regular Si–Si bond near the relaxed Si0.5Ge0.5(001)/SiO2 interface, 0.7 Å into the Si0.5Ge0.5 from interface 2, total charge 0, reaction: Si-Si + H2O → Si-OH + H-Si
functional: r2SCAN+rVV10 + transition-state theory with a kT/h prefactor
remark: one path at one site in one model; not checked against measurements
log10 of the zero-point-corrected forward rate per second (at 125 °C): -6.6
log10 of the zero-point-corrected forward rate per second (at 400 °C): 1.6
log10 of the zero-point-corrected reverse rate per second (at 125 °C): -5.4
log10 of the zero-point-corrected reverse rate per second (at 400 °C): 2.3

the aqueous cleavage of the Si-C bond of Si(OH)3-CH3 (a cluster model of a low-k organosilicate) by HF, 6 further explicit waters, etchant at 1 mol/L, associative path
functional: LC-ωPBE-D3(BJ)/SMD//B3LYP-D4
remark: this method missed its lab check
Gibbs energy barrier at 25 °C (largest rise from the reactants or any minimum reached first): 174.3 kJ/mol
log10 of the Eyring rate per bond in s⁻¹ (25 °C, 1 mol/L of etchant): -17.7

fluorinated m-HfO2 (001) with bridging F at 7.6 per nm², recoil ejection of F from the surface, kick 50° from the outward normal at a random open azimuth to the F atom, which has 2 F-Hf bonds to the surface and is outermost, 1.06 nm² cell at 0 K
functional: RPBE on r2SCAN geometries
remark: not checked against measurements
frozen-atom removal energy (to take neutral F far away with every atom frozen): 6.78 eV

one Cs atom on a free-standing 1H-WSe2 monolayer with an Se tetravacancy, two adjacent sites vacant in both the top and bottom faces
functional: r2SCAN+rVV10
remark: not checked against measurements
barrier to pass through the sheet from where it lands: 3.40 eV

β-Si3N4(0001) with 6.0 NH2 and 6.0 NH per nm², band of the scissor of CH2 bonded to C and Si (one mode per cell) at the reacting site after the step N-H* + Si(nPr)(OMe)3 → N-Si(nPr)(OMe)2* + MeOH, 1.5 nm² cell
functional: PBEsol
remark: such values missed their lab check in r2SCAN+rVV10; the product may have lower forms
harmonic wavenumber: 1371 cm-1

monoclinic ZrO2 (P21/c), Sn on Zr's site, neutral
functional: HSE06 (partly with r2SCAN force constants) + T-matrix
remark: not checked against measurements; the host's anharmonic force constants fit less well than usual
lowest resonant phonon-scattering frequency (sharp or broad, from the scattering phase shifts): 6.8 THz

Mn_6 cluster on the clean RuAl(110) surface, lowest form found, unreacted with the surface
functional: RPBE
remark: the same calculation in r2SCAN+rVV10 missed its lab check
binding energy per atom against isolated adatoms (positive if bound): 0.14 eV
energy to detach one atom as an isolated adatom: 0.19 eV
binding energy per atom against free atoms (positive if bound): 3.10 eV
energy to split into adsorbed clusters of 3 and 3 atoms: 0.28 eV

clean anatase TiO2 (101) surface, reaction AlMe3 → AlMe2* + Me* (dissociative adsorption), 1.16 nm² cell
functional: r2SCAN+rVV10
change in the cell's outward dipole (with the products adsorbed, from the surface before the step): 0.03 e Å

gaseous LaCl2(NEt2), name: dichloro(diethylamido)lanthanum
functional: G0W0@ωB97X-D3(BJ)//ωB97X-D3(BJ)
remark: not checked against measurements
binding energy of occupied level 13 (counted from the highest, with levels of like energy grouped): 15.9 eV
binding energy of occupied level 14 (counted from the highest, with levels of like energy grouped): 16.3 eV
binding energy of occupied level 15 (counted from the highest, with levels of like energy grouped): 19.0 eV
binding energy of occupied level 16 (counted from the highest, with levels of like energy grouped): 20.9 eV
binding energy of occupied level 17 (counted from the highest, with levels of like energy grouped): 22.6 eV
binding energy of occupied level 18 (counted from the highest, with levels of like energy grouped): 22.9 eV

clean AlN(10-10) surface, etch step (*F)(*NH)AlF2 → the surface without it + AlF3(g) (AlF3 leaving; once the site has reacted with 3 HF), 0.93 nm² cell
functional: HSE06-D3(BJ)//r2SCAN+rVV10
theoretical gap of the thin slab with its surface states (after the step, with any gaseous product gone): 3.83 eV
highest occupied level of the slab (after the step, with any gaseous product gone, relative to vacuum): -6.16 eV
lowest unoccupied level of the slab (after the step, with any gaseous product gone, relative to vacuum): -2.33 eV

wurtzite AlN with Y on 33.3% of the cation sites, (0001) film at +3% biaxial strain, one quasi-random Al32Y16N48 cell, uniform polarization reversal through the layered hexagonal structure
functional: PBEsol
remark: not checked against measurements
switching barrier: 155.0 meV per formula unit
energy of the reversed state relative to the start, with the dopants left in place: 0.9 meV per formula unit

HfZrO4 (Pc), Sc–vacancy complex (Sc_Hf–V_O), polar orthorhombic phase, Hf and Zr in alternate (001) planes, charge -1, on the O site with 2 Hf at 2.13 to 2.25 Å and 2 Zr at 2.13 to 2.26 Å, atom: O with 1 Hf at 2.01 Å, 1 Zr at 2.12 Å and 1 Sc at 2.14 Å, 2.1 Å from the defect
functional: r²SCAN
remark: the vacancy's electrons may be shared out unevenly
Bader charge of O (ground state): -1.32 e
change in the Bader charge of O (from the perfect crystal): 0.00 e

a-In–Ga–Zn–O with cation ratio In:Ga:Zn = 1:4:1, O atom (bonded to 3 Ga at 1.81 to 1.97 Å), defect-free, quenched sample 3
functional: LAK on r2SCAN geometries
remark: such values missed their lab check; a learned potential made the glass
quadrupole coupling C_Q of ¹⁷O: 3.37 MHz

reaction Ni(EtCp)2(g) + 28 O3(g) → Ni(s) + 14 CO2(g) + 9 H2(g) + 28 O2(g)
functional: ωB97M-V with measured sublimation enthalpies
remark: this method missed its lab check
reaction enthalpy at 298 K: -110.85 eV

bare Si0.5Ge0.5(100), with buckled dimers (p(2×2)), F atom (bonded to Si of the surface; F-surface Si 1.62 Å) of reacted XeF2 (split into Xe (with no bond to the surface) and 2 × F (on Si)), coverage 0.82 per nm²
functional: HSE06 ΔSCF on r2SCAN+rVV10 geometries
remark: its lab check passed, but had no case like this; one random arrangement of the alloy; other products may be lower
core-level F 1s binding energy (from the vacuum level of the adsorbate-free surface, calibrated to one measured line): 689.91 eV

amorphous GaZnO_x (Ga/Zn = 1/5), O atom (bonded to 3 Ga at 1.87 to 1.93 Å), defect-free, quenched sample 7
functional: r2SCAN with semicore states
remark: such values missed their lab check; a learned potential made the glass
quadrupole coupling C_Q of ¹⁷O: 4.68 MHz